[r2SCAN] ordered Ta0.75Nb0.25C (R-3m): root-mean-square band velocity at E_F = 8.86 10⁵ m/s, a-axis plasma energy ħω_p = 7.67 eV, b-axis plasma energy ħω_p = 7.67 eV, c-axis plasma energy ħω_p = 7.16 eV
[r2SCAN] As3Te4 (R-3m): root-mean-square band velocity at E_F = 10.22 10⁵ m/s, a-axis plasma energy ħω_p = 7.13 eV, b-axis plasma energy ħω_p = 7.13 eV, c-axis plasma energy ħω_p = 5.82 eV
[r2SCAN] Cu6Zn6Al (I4/mmm): root-mean-square band velocity at E_F = 12.50 10⁵ m/s
[r2SCAN] Ti3GaN (Pm-3m): root-mean-square band velocity at E_F = 1.59 10⁵ m/s, a-axis plasma energy ħω_p = 1.91 eV, b-axis plasma energy ħω_p = 1.91 eV, c-axis plasma energy ħω_p = 1.91 eV
[r2SCAN] Sc3TiTa (Pnma): root-mean-square band velocity at E_F = 1.80 10⁵ m/s, a-axis plasma energy ħω_p = 1.90 eV, b-axis plasma energy ħω_p = 1.42 eV, c-axis plasma energy ħω_p = 0.93 eV
[r2SCAN] Hf11Zr4C8 (P3m1): root-mean-square band velocity at E_F = 3.10 10⁵ m/s, a-axis plasma energy ħω_p = 3.03 eV, b-axis plasma energy ħω_p = 3.03 eV, c-axis plasma energy ħω_p = 0.40 eV, ratio of the second-smallest to the smallest plasma frequency = 7.6
[r2SCAN] Ba8Bi10O27 (R-3): root-mean-square band velocity at E_F = 3.48 10⁵ m/s, a-axis plasma energy ħω_p = 1.10 eV, b-axis plasma energy ħω_p = 1.10 eV, c-axis plasma energy ħω_p = 1.05 eV
[r2SCAN] Sc3NCl3 (I4_132): root-mean-square band velocity at E_F = 2.03 10⁵ m/s, a-axis plasma energy ħω_p = 2.06 eV, b-axis plasma energy ħω_p = 2.06 eV, c-axis plasma energy ħω_p = 2.06 eV
[r2SCAN] Bi2In2Te5 (P-3m1): root-mean-square band velocity at E_F = 5.75 10⁵ m/s, a-axis plasma energy ħω_p = 3.38 eV, b-axis plasma energy ħω_p = 3.38 eV, c-axis plasma energy ħω_p = 3.10 eV
[r2SCAN] CsCl-type ZrZn: root-mean-square band velocity at E_F = 4.12 10⁵ m/s, a-axis plasma energy ħω_p = 1.90 eV, b-axis plasma energy ħω_p = 1.90 eV, c-axis plasma energy ħω_p = 1.90 eV
[r2SCAN] Ca2In (Pnma): root-mean-square band velocity at E_F = 2.66 10⁵ m/s, a-axis plasma energy ħω_p = 2.13 eV, b-axis plasma energy ħω_p = 1.92 eV, c-axis plasma energy ħω_p = 1.56 eV
[r2SCAN] AgZn2Al (R-3m): root-mean-square band velocity at E_F = 12.06 10⁵ m/s, a-axis plasma energy ħω_p = 8.53 eV, b-axis plasma energy ħω_p = 8.53 eV, c-axis plasma energy ħω_p = 7.50 eV
[r2SCAN] KHg2F6 (R32): root-mean-square band velocity at E_F = 4.48 10⁵ m/s, a-axis plasma energy ħω_p = 2.78 eV, b-axis plasma energy ħω_p = 2.78 eV, c-axis plasma energy ħω_p = 2.78 eV
[r2SCAN] Ge5Se6 (C2/m): root-mean-square band velocity at E_F = 4.36 10⁵ m/s, a-axis plasma energy ħω_p = 2.90 eV, b-axis plasma energy ħω_p = 2.74 eV, c-axis plasma energy ħω_p = 3.06 eV
[r2SCAN] ScTaC2 (R-3m): root-mean-square band velocity at E_F = 7.28 10⁵ m/s, a-axis plasma energy ħω_p = 3.83 eV, b-axis plasma energy ħω_p = 3.83 eV, c-axis plasma energy ħω_p = 3.60 eV
[r2SCAN] GaAl2C (P-3m1): root-mean-square band velocity at E_F = 11.50 10⁵ m/s, a-axis plasma energy ħω_p = 6.07 eV, b-axis plasma energy ħω_p = 6.07 eV, c-axis plasma energy ħω_p = 2.61 eV